Computed values

r²SCAN predicts that As on Si's site in β-Si3N4 (space group P63/m) (net spin 1 μB at charge 0 and 0 μB at charge -1, in a metastable form at charge -1) (remark: one charge is never the lowest (negative U); one vibration describes it poorly; such barriers missed their lab check, and real ones can be far lower) has a classical activation energy for electron capture at charge 0, from the CC diagram of 0.61 eV, a Marcus electron-capture barrier, q = 0 of 0.16 eV, a classical hole-capture energy barrier from the crossing of the configuration-coordinate curves, initial charge -1 of 0.85 eV and an Eb (Marcus), hole capture, q = -1 of 0.52 eV.
r²SCAN gives the Bi_Hf defect in monoclinic HfO2 (total magnetic moment 0 μB for q = +1 and 1 μB for q = 0) (remark: one charge is never the lowest (negative U); the host also self-traps holes; such barriers missed their lab check, and real ones can be far lower) a classical hole-capture energy barrier from the crossing of the configuration-coordinate curves, initial charge 0 of 0.08 eV and an Eb (Marcus), hole capture, q = 0 of 0.05 eV.
HISS predicts that the Ga_Si–Pt_Si pair in diamond cubic Si (space group Fd-3m, #227) (total magnetic moment 0 μB for q = +1 and 1 μB for q = 0) (remark: from an extrapolated curve; such barriers missed their lab check, and real ones can be far lower) has a classical activation energy for electron capture at charge +1, from the CC diagram of 0.92 eV and a classical hole-capture energy barrier from the crossing of the configuration-coordinate curves, initial charge 0 of 0.27 eV.
HSE06 gives the Ir_i defect in sapphire (Al2O3) (total magnetic moment 0 μB for q = -1 and 1 μB for q = -2) (remark: the same atoms are lower as another defect; one vibration describes it poorly; such barriers missed their lab check, and real ones can be far lower) a classical activation energy for electron capture at charge -1, from the CC diagram of 0.55 eV.
HSE06 predicts that Pt on Si's site in 4H-SiC (space group P63mc) (on the hexagonal site of Si, net spin 2 μB at charge 0 and 3 μB at charge -1) (remark: the spin is unsure; from an extrapolated curve; such barriers missed their lab check, and real ones can be far lower) has a classical hole-capture energy barrier from the crossing of the configuration-coordinate curves, initial charge -1 of 2.15 eV.
HISS gives the B_Ga–V_Ga pair in hexagonal GaN (net magnetization 1 μB (q = +2), 0 μB (q = +1), metastable geometry for q = +1) (remark: the same atoms are lower as another defect; the spin is unsure; may be a broken-symmetry spin state; from an extrapolated curve; such barriers missed their lab check, and real ones can be far lower) a classical activation energy for electron capture at charge +2, from the CC diagram of 1.92 eV.
HSE06 gives Ag on Ga's site in beta-Ga2O3 (space group C2/m) (on the Ga site with 6 O neighbours at a mean 2.00 Å, net spin 1 μB at charge +1 and 2 μB at charge 0) (remark: such barriers missed their lab check, and real ones can be far lower) a classical activation energy for electron capture at charge +1, from the CC diagram of 0.94 eV and a Marcus electron-capture barrier, q = +1 of 1.23 eV.
HISS predicts that Hg on Si's site in alpha-quartz SiO2 (space group P3221) (net spin 0 μB at charge 0 and 1 μB at charge -1, in a metastable form at charge 0) (remark: a lower electronic state was found; one vibration describes it poorly; such barriers missed their lab check, and real ones can be far lower) has a classical hole-capture energy barrier from the crossing of the configuration-coordinate curves, initial charge -1 of 1.25 eV and an Eb (Marcus), hole capture, q = -1 of 0.37 eV.
r²SCAN predicts that the N_i defect in InGaZnO4 (space group P2/m, #10) (ordered-cation model, N↑ − N↓ equivalent to 0 μB at q = +5 and 1 μB at q = +4) (remark: one charge is never the lowest (negative U); an unsure charge correction; the carrier changes its orbital on the way; one charge would lose its carrier to a band; such barriers missed their lab check, and real ones can be far lower) has a classical hole-capture energy barrier from the crossing of the configuration-coordinate curves, initial charge +4 of 0.84 eV.